Computed values

Crystal & Symmetry & Theory & ΔH$_f$ [eV/atom] \\
\hline
molybdenum monoarsenide (MoAs) & P6$_3$/mmc & GGA-PBEsol & -0.23 \\